Calculated properties

According to HSE06, scandium substituting for vanadium (Sc_V) in A15 V3Au (site fraction 1/24) has a mean density of states in a window of roughly ±0.4 eV centred on E_F of 0.818 states/eV per atom.

At the r²SCAN level, gold substituting for platinum (Au_Pt) in L12 CrPt3 [Pm-3m] (site fraction 1/24) shows a lattice parameter a of 3.901 Å, an average distance from the dopant site to its 12 nearest neighbors of 2.781 Å and a ΔV_atom/V_atom of 0.557 %.

According to HSE06, manganese substituting for palladium (Mn_Pd) in Pd2In3 [P-3m1] (site fraction 1/12) (remark: doubtful) has a mean density of states in a window of roughly ±0.4 eV centred on E_F of 0.259 states/eV per atom and an electron spin polarization in an energy window around E_F of 0.95 %.

According to HSE06, Y3Sc2In2N7 [R3m] has a calculated widest band gap in the vicinity of the Fermi level of 1.890 eV and a calculated energy gap between occupied and unoccupied states of 1.890 eV.